First-principles data

transition-state theory on r2SCAN+rVV10 (no better than guessing on published processes) run on clean Mo(110) surface versus an a-SiO₂ surface with 4.1 OH groups per nm², initial uptake of RuO4 with no inhibitor, precursor at 10 Pa (remark: this method missed its lab check on sticking probabilities; first steps on ideal surfaces, not a film's selectivity; one patch of a glass that a learned potential made; the limits are for a further step that takes 1 s or no time; the slab has a lower form; this approach missed its lab check on selectivity; uptake on Mo(110) may be too high) finished: lower limit of the common logarithm of the Mo(110)-to-SiO₂ uptake-rate ratio at 150 °C = 11.3, lower limit of the common logarithm of the Mo(110)-to-SiO₂ uptake-rate ratio at 250 °C = 10.0, lower limit of the common logarithm of the Mo(110)-to-SiO₂ uptake-rate ratio at 350 °C = 9.1, upper estimate of log10 of the uptake rate on Mo(110) relative to SiO₂ at 150 °C = 23.4, upper estimate of log10 of the uptake rate on Mo(110) relative to SiO₂ at 250 °C = 22.0, upper estimate of log10 of the uptake rate on Mo(110) relative to SiO₂ at 350 °C = 21.1